Simulation summary

Crystal	Space group	Functional	Result
ZnCa₃ON₂	#123	r2SCAN meta-GGA	electron DOS mass mde 2.1 m₀; effective DOS Nc (T = 300 K) 7.6e+19 cm^-3; energy offset of the second conduction band from the first 2.82 eV; hole mass 0.94 m₀; density of states effective mass of holes 1.7 m₀; valence-band effective DOS at 300 K 5.6e+19 cm^-3
Na₃GeTe₃	#14	r2SCAN+rVV10	electron DOS mass mde 0.95 m₀; effective DOS Nc (T = 300 K) 2.3e+19 cm^-3; energy offset of the second conduction band from the first 0.34 eV; hole mass 1.8 m₀; density of states effective mass of holes 3.0 m₀; valence-band effective DOS at 300 K 1.3e+20 cm^-3
Mn₂PbSrCl₈	#119	r2SCAN+U+rVV10	electron DOS mass mde 1.5 m₀; effective DOS Nc (T = 300 K) 4.5e+19 cm^-3; spacing of the two lowest conduction bands in the spin channel of the CBM 0.21 eV; energy of the opposite-spin conduction band minimum above the CBM 0.01 eV; hole mass 1.1 m₀; density of states effective mass of holes 2.2 m₀
Ba2Ca2P2Se	I4/mmm	r2SCAN+rVV10	electron DOS mass mde 0.46 m₀; effective DOS Nc (T = 300 K) 7.8e+18 cm^-3; energy offset of the second conduction band from the first 0.76 eV; hole mass 0.70 m₀; density of states effective mass of holes 2.1 m₀; valence-band effective DOS at 300 K 7.5e+19 cm^-3
Cu₂AgCsCl₄	#23	r2SCAN+rVV10	electron DOS mass mde 0.60 m₀; effective DOS Nc (T = 300 K) 1.2e+19 cm^-3; energy offset of the second conduction band from the first 1.25 eV; hole mass 2.1 m₀; density of states effective mass of holes 2.1 m₀; valence-band effective DOS at 300 K 7.5e+19 cm^-3
SnGe₂Se₃	#156	r2SCAN+rVV10	electron DOS mass mde 0.88 m₀; effective DOS Nc (T = 300 K) 2.1e+19 cm^-3; energy offset of the second conduction band from the first 0.78 eV; hole mass 0.26 m₀; density of states effective mass of holes 1.2 m₀; valence-band effective DOS at 300 K 3.3e+19 cm^-3
Na3CeSb2Te6	C2/m	r2SCAN+rVV10	electron DOS mass mde 8.6 m₀; effective DOS Nc (T = 300 K) 6.3e+20 cm^-3; spacing of the two lowest conduction bands in the spin channel of the CBM 0.00 eV; density of states effective mass of holes 21 m₀; valence-band effective DOS at 300 K 2.4e+21 cm^-3; energy separation to the next valence band of the same spin 0.50 eV
Rb2ZrH6	Ama2	r2SCAN meta-GGA	electron DOS mass mde 1.6 m₀; effective DOS Nc (T = 300 K) 5.3e+19 cm^-3; energy offset of the second conduction band from the first 0.05 eV; hole mass 1.7 m₀; density of states effective mass of holes 1.8 m₀; valence-band effective DOS at 300 K 6e+19 cm^-3
SrGeN₂	#122	r2SCAN meta-GGA	electron DOS mass mde 0.31 m₀; effective DOS Nc (T = 300 K) 4.2e+18 cm^-3; energy offset of the second conduction band from the first 0.79 eV; hole mass 1.4 m₀; density of states effective mass of holes 2.1 m₀; valence-band effective DOS at 300 K 7.7e+19 cm^-3
ScBi₂O₄I	#123	r2SCAN meta-GGA	electron DOS mass mde 0.25 m₀; effective DOS Nc (T = 300 K) 3.1e+18 cm^-3; energy offset of the second conduction band from the first 1.56 eV; hole mass 0.66 m₀; density of states effective mass of holes 3.1 m₀; valence-band effective DOS at 300 K 1.4e+20 cm^-3
OsNa₃N₃	#63	r2SCAN meta-GGA	electron DOS mass mde 5.9 m₀; effective DOS Nc (T = 300 K) 3.6e+20 cm^-3; energy offset of the second conduction band from the first 0.32 eV; hole mass 6.7 m₀; density of states effective mass of holes 7.5 m₀; valence-band effective DOS at 300 K 5.1e+20 cm^-3
TaMnRa₂O₆	#139	r2SCAN+U	electron DOS mass mde 2.1 m₀; effective DOS Nc (T = 300 K) 7.6e+19 cm^-3; spacing of the two lowest conduction bands in the spin channel of the CBM 1.72 eV; hole mass 0.89 m₀; density of states effective mass of holes 2.3 m₀; valence-band effective DOS at 300 K 8.8e+19 cm^-3
CaAg2O4	I41/a	r2SCAN meta-GGA	electron DOS mass mde 2.3 m₀; effective DOS Nc (T = 300 K) 8.5e+19 cm^-3; energy offset of the second conduction band from the first 0.73 eV; hole mass 4.5 m₀; density of states effective mass of holes 15 m₀; valence-band effective DOS at 300 K 1.4e+21 cm^-3
CuY₃O₆	#2	r2SCAN meta-GGA	electron DOS mass mde 2.9 m₀; effective DOS Nc (T = 300 K) 1.2e+20 cm^-3; energy offset of the second conduction band from the first 4.33 eV; hole mass 1.7 m₀; density of states effective mass of holes 7.0 m₀; valence-band effective DOS at 300 K 4.7e+20 cm^-3
Ba₃H₂As₄O₁₄	#15	r2SCAN meta-GGA	electron DOS mass mde 0.52 m₀; effective DOS Nc (T = 300 K) 9.3e+18 cm^-3; energy offset of the second conduction band from the first 0.60 eV; hole mass 31 m₀; density of states effective mass of holes 18 m₀; valence-band effective DOS at 300 K 1.9e+21 cm^-3
FeSe₂O₆	#14	r2SCAN+U	electron DOS mass mde 4.4 m₀; effective DOS Nc (T = 300 K) 2.3e+20 cm^-3; spacing of the two lowest conduction bands in the spin channel of the CBM 0.00 eV; energy of the opposite-spin conduction band minimum above the CBM 1.53 eV; hole mass 2.4 m₀; density of states effective mass of holes 1.7 m₀
Al₂CaSr₂As₄	#12	r2SCAN+rVV10	electron DOS mass mde 0.46 m₀; effective DOS Nc (T = 300 K) 7.8e+18 cm^-3; energy offset of the second conduction band from the first 1.06 eV; hole mass 0.57 m₀; density of states effective mass of holes 1.1 m₀; valence-band effective DOS at 300 K 2.7e+19 cm^-3
Ce₂H₂ICl₃	#156	r2SCAN+rVV10	electron DOS mass mde 16 m₀; effective DOS Nc (T = 300 K) 1.6e+21 cm^-3; spacing of the two lowest conduction bands in the spin channel of the CBM 0.00 eV; energy of the opposite-spin conduction band minimum above the CBM 0.83 eV; density of states effective mass of holes 11 m₀; valence-band effective DOS at 300 K 9.7e+20 cm^-3
RaHCl	#129	r2SCAN+rVV10	electron DOS mass mde 0.53 m₀; effective DOS Nc (T = 300 K) 9.6e+18 cm^-3; energy offset of the second conduction band from the first 0.59 eV; hole mass 1.9 m₀; density of states effective mass of holes 7.1 m₀; valence-band effective DOS at 300 K 4.7e+20 cm^-3
Pu₃PdCs₂O₁₂	#12	r2SCAN meta-GGA	electron DOS mass mde 3.4 m₀; effective DOS Nc (T = 300 K) 1.6e+20 cm^-3; spacing of the two lowest conduction bands in the spin channel of the CBM 0.21 eV; energy of the opposite-spin conduction band minimum above the CBM 0.10 eV; hole mass 0.35 m₀; density of states effective mass of holes 0.56 m₀
Al₃Li₄Ge₃O₁₂I	#218	r2SCAN meta-GGA	electron DOS mass mde 0.47 m₀; effective DOS Nc (T = 300 K) 8.1e+18 cm^-3; energy offset of the second conduction band from the first 1.49 eV; hole mass 29 m₀; density of states effective mass of holes 31 m₀; valence-band effective DOS at 300 K 4.4e+21 cm^-3
Ag(VO)2(PO4)2	P21/c	r2SCAN+U	electron DOS mass mde 9.6 m₀; effective DOS Nc (T = 300 K) 7.5e+20 cm^-3; spacing of the two lowest conduction bands in the spin channel of the CBM 0.00 eV; hole mass 22 m₀; density of states effective mass of holes 16 m₀; valence-band effective DOS at 300 K 1.6e+21 cm^-3
Na₆OCl₄	#167	r2SCAN meta-GGA	electron DOS mass mde 0.42 m₀; effective DOS Nc (T = 300 K) 6.8e+18 cm^-3; energy offset of the second conduction band from the first 2.30 eV; hole mass 2.8 m₀; density of states effective mass of holes 11 m₀; valence-band effective DOS at 300 K 8.9e+20 cm^-3
InSr₂LiBr₆	#146	r2SCAN+rVV10	electron DOS mass mde 0.99 m₀; effective DOS Nc (T = 300 K) 2.5e+19 cm^-3; energy offset of the second conduction band from the first 0.81 eV; hole mass 5.4 m₀; density of states effective mass of holes 9.4 m₀; valence-band effective DOS at 300 K 7.3e+20 cm^-3
YEr₂TbN₄	#10	r2SCAN meta-GGA	electron DOS mass mde 0.57 m₀; effective DOS Nc (T = 300 K) 1.1e+19 cm^-3; energy offset of the second conduction band from the first 0.00 eV; hole mass 0.50 m₀; density of states effective mass of holes 1.1 m₀; valence-band effective DOS at 300 K 3.1e+19 cm^-3
MnTlNa₂O₄	#10	r2SCAN+U	electron DOS mass mde 1.7 m₀; effective DOS Nc (T = 300 K) 5.4e+19 cm^-3; spacing of the two lowest conduction bands in the spin channel of the CBM 0.81 eV; hole mass 2.2 m₀; density of states effective mass of holes 8.7 m₀; valence-band effective DOS at 300 K 6.4e+20 cm^-3
SnMgRbCs	#38	r2SCAN meta-GGA	electron DOS mass mde 0.26 m₀; effective DOS Nc (T = 300 K) 3.3e+18 cm^-3; energy offset of the second conduction band from the first 0.22 eV; hole mass 2.2 m₀; density of states effective mass of holes 3.3 m₀; valence-band effective DOS at 300 K 1.5e+20 cm^-3
PaOTeBr	#160	r2SCAN+rVV10	electron DOS mass mde 11 m₀; effective DOS Nc (T = 300 K) 8.8e+20 cm^-3; energy offset of the second conduction band from the first 0.37 eV; hole mass 1.4 m₀; density of states effective mass of holes 3.0 m₀; valence-band effective DOS at 300 K 1.3e+20 cm^-3
Rb2Y2NpS6	C2/m	r2SCAN+rVV10	electron DOS mass mde 5.7 m₀; effective DOS Nc (T = 300 K) 3.4e+20 cm^-3; spacing of the two lowest conduction bands in the spin channel of the CBM 0.00 eV; hole mass 9.3 m₀; density of states effective mass of holes 9.6 m₀; valence-band effective DOS at 300 K 7.4e+20 cm^-3
ZnAgCl₃	#15	r2SCAN+rVV10	electron DOS mass mde 0.34 m₀; effective DOS Nc (T = 300 K) 5.1e+18 cm^-3; energy offset of the second conduction band from the first 1.76 eV; hole mass 6.6 m₀; density of states effective mass of holes 9.9 m₀; valence-band effective DOS at 300 K 7.9e+20 cm^-3
C₁₂H₉ClN₂O₄S	#9	r2SCAN+rVV10	electron DOS mass mde 8.5 m₀; effective DOS Nc (T = 300 K) 6.3e+20 cm^-3; energy offset of the second conduction band from the first 0.00 eV; hole mass 12 m₀; density of states effective mass of holes 8.6 m₀; valence-band effective DOS at 300 K 6.3e+20 cm^-3
VTiAlO₆	#102	r2SCAN meta-GGA	electron DOS mass mde 7.8 m₀; effective DOS Nc (T = 300 K) 5.4e+20 cm^-3; energy offset of the second conduction band from the first 0.06 eV; hole mass 2.1 m₀; density of states effective mass of holes 2.3 m₀; valence-band effective DOS at 300 K 8.7e+19 cm^-3